Computed values

## SiH2(NEt2)2 adsorbed on bare bixbyite In2O3(111), coverage 0.56 per nm², intact
r2SCAN+rVV10 results
remark: at best metastable, as a reacted form is lower in r2SCAN+rVV10
length of the shortest adsorbate-to-surface N-In bond: 2.28 Å
length of the shortest adsorbate-to-surface Si-O bond: 1.73 Å
largest-magnitude change in Si-N bond length on adsorption (signed): 0.225 Å
largest-magnitude change in C-N bond length on adsorption (signed): 0.029 Å
largest-magnitude change in Si-H bond length on adsorption (signed): 0.017 Å

## an O vacancy with added H near the interface of monoclinic HfO2(001) on amorphous SiO2, 0.7 Å into the monoclinic HfO2 from interface 1
HISS results
remark: one site in one model; the passivant doesn't stay bonded at the defect; includes a wider rearrangement of the stack; its depth differs with its charge; the same calculation in HSE06 missed its lab check
ε(+3/+1) − E_VBM (monoclinic HfO2): 3.84 eV

## the gas-phase ligand exchange Ta(N(CH3)2)5 + AlH(CH3)2 → TaH(N(CH3)2)4 + Al(N(CH3)2)(CH3)2
r2SCAN-D4//ωB97X-D3(BJ) results
remark: not checked against measurements
TS enthalpy at 298 K relative to separated reactants (singlet pathway, step 2 of 2): -118.0 kJ mol⁻¹

## vacancy-compensated In-doped Pca2₁ ZrO2, In on 6.25% of cation sites and vacancies on 1.56% of O sites, ε = +2% (biaxial), (111) film, Zr30In2O63 SQS supercell, uniform P reversal, oxygen moving across the cation planes via a Pbcm structure
r2SCAN+rVV10 results
average anion displacement relative to the cations: 0.776 Å
mean effective charge of an anion over its switching displacement: -2.03 e

## hydroxylated monoclinic ZrO2(-111) surface (4.5 bridging OH/nm²), surface Zr atom (bonded to 6 O and H; 1.6 Å below the adsorbate-free surface's top heavy atom; one of 2 alike) beside intact adsorbed SiH4, adsorbate coverage of 0.75 per nm²
PBEsol ΔSCF on r2SCAN+rVV10 geometries results
remark: its lab check passed, but had no case like this; a bond of the surface opens; less sure for a transition metal in a compound
Zr 3d5/2 chemical shift referenced to the substrate's own Zr 3d5/2 line: -0.05 eV

## substitutional In on the W site in amorphous Ni55W45, averaged over sites
RPBE on r2SCAN geometries results
remark: not checked against measurements; a learned potential made the glass; only 1 site gave a value; sites were chosen for an easy hop of the host's atom
attractive interaction energy with a neighbouring W vacancy (negative if repulsive): 0.64 eV

## single Zr adatom at a close-packed step of Mo(110)
transition-state theory on r2SCAN+rVV10 results
remark: this method missed its lab check on barriers; the slab's magnetism may be an artefact
terrace hopping rate per path at 25 °C: 8.3e+06 s⁻¹
terrace hopping rate per path at 100 °C: 9.6e+07 s⁻¹
terrace hopping rate per path at 250 °C: 1.6e+09 s⁻¹
terrace hopping rate per path at 400 °C: 7.5e+09 s⁻¹

## the reaction Co(tmeda)* → Co(CH3N(CH3)CH2CHN(CH3)CH3)* + H* on Co/Si-terminated CoSi2(110), tmeda: tetramethylethylenediamine
optB88-vdW//rev-vdW-DF2 results
remark: this method puts whole depositions too far uphill
reaction energy at infinite separation of the adsorbed species: -0.29 eV

## intermediate in the aqueous cleavage of the Si-N bond of Si(CH3)2(NH2)-NHSiH3 (a cluster model of SiCN) by HO2⁻ (keeping its O-O bond), 3 further explicit waters, etchant at 1 mol/L, associative path; at this point: adduct
B3LYP-D4/C-PCM results
d(Si–N) for the bond to the leaving group: 1.892 Å
new Si–O bond length: 1.995 Å
new bond–leaving group bond angle: 172 °

## 3C-carborundum, substitutional manganese on the silicon site (Mn_{Si}), 3C polytype, charge -2, spin 5/2, about Td symmetry, nucleus: Mn with 4 C at 2.06 Å, part of the defect and with the most spin
PBEsol on HSE06 geometries results
remark: transition-metal guests' couplings missed their lab check; the orbital term is left out, and may be large
⁵⁵Mn isotropic hyperfine coupling constant: -48.5 MHz
uniaxial hyperfine parameter b of manganese-55 (defined by A∥ = a + 2b): 0.00 MHz

## MgSe4Zn3 in No. 215, substitutional chromium on the magnesium site (Cr_{Mg}), ordered alloy
DFT-r2SCAN results
Cr local moment for q = 0 (PAW sphere): 3.37 Bohr magnetons
Cr local moment for q = -1 (PAW sphere): 3.75 Bohr magnetons

## tetragonal (P42/nmc) ZrO2 with Al on 3.12% of the cation sites and V on 3.12% of the cation sites, stress-free, one quasi-random Zr30AlVO64 cell
r2SCAN+rVV10 results
mean Born charge of aluminum: 3.30 e
mean Born charge of zirconium: 5.44 e
mean Born charge of vanadium: 4.93 e
mean Born charge of oxygen: -2.68 e

## alpha-quartz SiO2 in P3221, Zr on Si's site next to a vacancy of Si, net spin 1 μB at charge -1 and 0 μB at charge -2
DFT-HSE06 results
remark: the same atoms are lower as another defect; it has rearranged away from the named sites
transition level ε(1−/2−) measured from the VBM: 4.36 eV
transition level ε(1−/2−) measured down from the CBM: 3.46 eV

## N on O's site in amorphous In-Ga oxide (In:Ga = 1:5), at an O site originally bonded to Ga at 1.86 Å, Ga at 1.89 Å, In at 2.08 Å
DFT-HSE06 results
remark: a learned potential made the glass; not checked against measurements, and a related check on crystals missed; the RPA puts such levels lower in energy; one site in one model; includes a lasting rearrangement of the glass
transition level ε(1+/1−) measured down from the CBM: 1.60 eV

## a-InGaZnO (In:Ga:Zn = 2:1:2), O atom (bonded to 2 In and 1 Ga; 3.19 Å from the defect) at an O vacancy holding one H (charge +1; as H on metal; the missing O was bonded to 1 In, 1 Ga and 1 Zn; nearest metals Ga at 1.9 Å, Zn at 2.2 Å, Zn at 2.7 Å, In at 3.0 Å and Ga at 3.7 Å)
DFT-r2SCAN results
remark: not checked against measurements; a learned potential made the glass; without the cell's charged background, about 0.2 eV higher per unit of positive charge; with the core hole its sign may differ
ΔEB(O 1s, initial state) with respect to the pristine-film O average: 0.42 eV
O 1s BE shift (initial state only, same atom, defective minus pristine): 0.01 eV

## bare (110)-oriented tantalum surface, C atom (in C5H12AlO; bonded to 2 H and Al, and to 3 Ta of the surface) of reacted AlMe2(OiPr) (split into C5H12AlO (on Ta) and H (on Ta)), adsorbate coverage of 0.81 per nm²
r2SCAN+rVV10 results
remark: other products may be lower
interatomic distance between bonded C and H atoms: 1.11 Å
interatomic distance between bonded C and Al atoms: 2.23 Å
minimum C–Ta bond distance to the substrate: 2.27 Å
distance from C to the farthest surface Ta atom bonded to it: 2.41 Å
height h above the top non-H atom of the adsorbate-free slab: 1.6 Å